First-principles data

When an O atom (bonded to 4 Zn; 2.98 Å from the defect) at an O vacancy (charge 0; the missing O was bonded to 4 Zn; nearest metals Zn at 1.4 Å, Zn at 1.7 Å, Zn at 2.1 Å, Zn at 2.5 Å and Zn at 3.6 Å) in amorphous indium zinc oxide with an atomic In:Zn ratio of 1:5 is calculated with LAK on r2SCAN geometries (remark: such values missed their lab check; a learned potential made the glass), the quadrupole coupling C_Q of ¹⁷O is 1.73 MHz.
When an O atom (bonded to 1 In and 2 Ga; 2.71 Å from the defect) at interstitial H (charge -1; as H on metal; nearest metals Zn at 1.8 Å, In at 1.8 Å, Ga at 2.5 Å, Ga at 3.1 Å and In at 3.2 Å) in amorphous In-Ga-Zn oxide (In:Ga:Zn = 2:2:1) is calculated with LAK on r2SCAN geometries (remark: such values missed their lab check; a learned potential made the glass; usually not the lowest form at this charge), the quadrupole coupling C_Q of ¹⁷O is 5.17 MHz.